compound  system  functional  remark  result
gaseous W(CO)3(NH3)  name: amminetricarbonyltungsten  ωB97M-V//ωB97X-D3(BJ)  not checked against measurements; far from the other functionals  adiabatic ionization energy 6.93 eV
gaseous (CH2SiH2)2  name: 1,3-disilacyclobutane  r2SCAN-D4//ωB97X-D3(BJ)  -  adiabatic ionization energy 8.91 eV
gaseous IrO2I2  name: diiododioxoiridium  B2GP-PLYP-D3(BJ)//ωB97X-D3(BJ)  not checked against measurements; spin-contaminated  adiabatic ionisation energy to the rearranged cation 8.31 eV; adiabatic electron affinity 4.47 eV
gaseous AsI3  name: arsenic triiodide  B2GP-PLYP-D3(BJ)//ωB97X-D3(BJ)  not checked against measurements  adiabatic ionization energy 8.85 eV; adiabatic electron affinity 2.19 eV